* cubic BAs, F-on-As substitution (FAs), in the growth that favours it most, with chemical potentials relative to the elements of -3.92 eV for F and 0 eV for As: r²SCAN with HSE06 band edges (remark: not checked against measurements) E_f(q = +1, E_F = E_VBM) 4.66 eV, E_f(q = 0, E_F = E_VBM) 5.30 eV, E_f(q = -1, E_F = E_VBM) 6.43 eV, formation energy (E_F = E_g/2) 5.30 eV
* tetragonal ZrSiO4 (space group I41/amd), Sn-on-Zr substitution (SnZr), in the growth that favours it most, with chemical potentials relative to the elements of -3.41 eV for Sn and -9.29 eV for Zr: r²SCAN with HSE06 band edges (remark: not checked against measurements) E_f(q = 0, E_F = E_VBM) 0.84 eV, E_f(q = -1, E_F = E_VBM) 5.95 eV, E_f(q = -2, E_F = E_VBM) 10.94 eV, formation energy (E_F = E_g/2) 0.84 eV
* cubic diamond (C), Re at a substitutional site (ReC), with the pure elements as reservoirs: HSE06 hybrid DFT (remark: not converged with the cell's size; a hybrid suits this metal reservoir poorly; not checked against measurements) E_f(q = -1, E_F = E_VBM) 15.72 eV
* monoclinic HfO2 (space group P21/c), P-on-O substitution (PO), on the 4e site with 3 Hf + 1 O neighbours at a mean 2.19 Å, in the growth that favours it most, with chemical potentials relative to the elements of -0.16 eV for P and -4.35 eV for O: r²SCAN with HSE06 band edges (remark: not checked against measurements) E_f(q = +3, E_F = E_VBM) -4.62 eV, E_f(q = +2, E_F = E_VBM) -1.73 eV, E_f(q = +1, E_F = E_VBM) 0.90 eV, E_f(q = 0, E_F = E_VBM) 4.41 eV, E_f(q = -1, E_F = E_VBM) 7.65 eV, formation energy (E_F = E_g/2) 3.74 eV
* corundum-type Ga2O3, As interstitial (As_i), with the pure elements as reservoirs: HSE06 hybrid DFT (remark: a lower state may be missing; the guest may have taken a host atom's site; an unsure finite-size correction; not checked against measurements) E_f(q = +5, E_F = E_VBM) -8.40 eV
* InAl7N8 (space group Cm), Zn on Al's site, an ordered alloy, on the 4b site with 4 N neighbours at a mean 1.90 Å, with chemical potentials relative to the elements of -0.03 eV for Zn and -3.06 eV for Al: r²SCAN with HSE06 band edges (remark: not checked against measurements) E_f(q = -1, E_F = E_VBM) 2.73 eV, formation energy (E_F = E_g/2) 0.47 eV
* zinc-blende CdS (space group F-43m), Sb on S's site, with the pure elements as reservoirs: HSE06 hybrid DFT (remark: an unsure finite-size correction; not checked against measurements) E_f(q = +5, E_F = E_VBM) 1.01 eV
* ZnTe, Cr interstitial (Cr_i), with the pure elements as reservoirs: HSE06 hybrid DFT (remark: a lower state may be missing; the guest may have taken a host atom's site; a hybrid suits this metal reservoir poorly; not checked against measurements) E_f(q = 0, E_F = E_VBM) 2.06 eV
* 4H-SiC, Nb-on-C substitution (NbC), on the 2a site with 4 Si neighbours at a mean 1.89 Å, in the growth that favours it most, with chemical potentials relative to the elements of -1.08 eV for Nb and -0.33 eV for C: r²SCAN with HSE06 band edges (remark: not converged with the cell's size; an unsure finite-size correction; not checked against measurements) E_f(q = +3, E_F = E_VBM) 5.50 eV
* GaSb, Ti interstitial (Ti_i), in the growth that favours it most, with chemical potentials relative to the elements of -1.04 eV for Ti: r²SCAN+rVV10 with HSE06 band edges (remark: an unsure finite-size correction; a lower state may be missing; not checked against measurements) E_f(q = +2, E_F = E_VBM) 1.56 eV, E_f(q = +1, E_F = E_VBM) 1.67 eV, formation energy (E_F = E_g/2) 2.11 eV
* ferroelectric orthorhombic ZrO2, Ti interstitial (Ti_i), in the growth that favours it most, with chemical potentials relative to the elements of -0.31 eV for Ti: r²SCAN with HSE06 band edges (remark: a lower state may be missing; not checked against measurements) E_f(q = +4, E_F = E_VBM) -10.64 eV, E_f(q = +3, E_F = E_VBM) -7.86 eV, E_f(q = +2, E_F = E_VBM) -4.59 eV, E_f(q = +1, E_F = E_VBM) -0.64 eV, E_f(q = 0, E_F = E_VBM) 3.48 eV, formation energy (E_F = E_g/2) 0.36 eV
* orthorhombic Si2ON2 (space group Cmc21), As-on-N substitution (AsN), in the growth that favours it most, with chemical potentials relative to the elements of -0.09 eV for As and -2.18 eV for N: r²SCAN with HSE06 band edges (remark: not converged with the cell's size; an unsure finite-size correction; not checked against measurements) E_f(q = +2, E_F = E_VBM) 1.52 eV